{"compound": "gas-phase dissociation Cu(acac)(PH3) → Cu(acac) + PH3", "system": "acac: acetylacetonato", "method": "r²SCAN-D4//ωB97X-D3(BJ)", "remark": "not checked against measurements", "dissociation energy at 0 K [eV]": 1.67}
{"compound": "gas-phase dissociation Zr(NMe2)(OH) → Zr(OH) + NMe2", "method": "PBE0-D3(BJ)//ωB97X-D3(BJ)", "remark": "not checked against measurements; a ground state's spin is unsure", "dissociation energy at 0 K [eV]": 3.81}
{"compound": "the gas-phase dissociation PMe2(iPr) → PMe2 + iPr", "method": "PBE0-D3(BJ)//ωB97X-D3(BJ)", "remark": "not checked against measurements", "dissociation energy at 0 K [eV]": 2.74}
{"compound": "gas-phase dissociation WO2(NMe2) → WO2 + NMe2", "method": "B2GP-PLYP-D3(BJ)//ωB97X-D3(BJ)", "remark": "not checked against measurements", "dissociation energy at 0 K [eV]": 4.44}